Computed values

Compound  Symmetry  System  Functional  Remark  Substitution energy [eV]
wurtz-stannite CdAg$_2$SiS$_4$  -  W-for-Cd substitution, 1-in-4 replacement  r2SCAN+rVV10  doubtful: it includes the strain energy of another functional's geometry  4.05
Al$_3$Au$_7$La$_2$  P2/m, #10  Ga-for-Al substitution (next to 2 Al and 6 Au), 1-in-6 replacement  GGA-PBEsol  -  0.25
In$_2$Ag$_5$Au  Pbam, #55  Li-for-Ag substitution (site 3 of 3), 1-in-20 replacement  PET-OMat-S (machine-learned potential)  -  -0.80
SnTiZrS$_6$  -  Br-for-S substitution (site 1 of 2) in a sheet, 1-in-24 replacement  TM  doubtful: it includes the strain energy of another functional's geometry  -0.58